* Rb-K-Li-Bi compound Rb$_3$K$_2$LiBi$_2$ (R$\bar{3}$m, no. 166): rev-vdW-DF2 V/N 42.7 Å³ per atom
* rhombohedral double perovskite Ba$_2$BiTaO$_6$, Rb-for-Ba substitution, 1/6 substitution: DFT (r2SCAN) (remark: doubtful) substitution energy E$_{sub}$ 3.66 eV
* Sr-La-Sn compound SrLa$_2$Sn$_2$ (P4/mbm, no. 127), (100) slab, 13.5-Å-thick slab: AM05 surface energy 1.10 J/m2
* Pd-Cu compound Pd$_3$Cu$_{13}$ (Amm2, no. 38), neutral Cu antisite on the Pd site (next to 11 Cu and 1 Pd), 32-atom simulation cell, Pd-rich chemical potentials: PET-OMAD-S (machine-learned potential) ΔE$_f$ 0.43 eV
* Cd$_5$Zn$_2$STe$_6$ (P1, no. 1): DFT (r2SCAN) calculated largest energy gap near the Fermi level 1.166 eV, calculated occupied-unoccupied gap 1.166 eV
* Ti-V-Ru-Sn compound TiVRuSn (F$\bar{4}$3m, no. 216), (110) slab, 8.9-Å-thick slab: DFT (PBEsol) workfunction 4.35 eV
* Cd2Hg2ZnS5 (Cm), (010) surface, 6.1 Å film: DFT (PBEsol) surface energy 0.39 J/m2
* AgAl5 (P3m1), Ge substituting for Al (site 6 of 10), 1 in 40: PET-MAD-S 1.6 (machine-learned potential) substitution energy E$_{sub}$ 0.54 eV